Cs₃Ga₃Sb₂AsH₃ in R3
functional: WC
mixing energy relative to CsGaSbH and CsGaAsH in the P3m1 structure: 0.353 meV atom⁻¹